Calculated properties

PBEsol run on Hf4Zr2CP5 (Cm) finished: theoretical band gap E_g = 0.00 eV
PBEsol run on copper cadmium hafnium oxide Cu2CdHfO4 (I4mm) finished: theoretical band gap E_g = 0.00 eV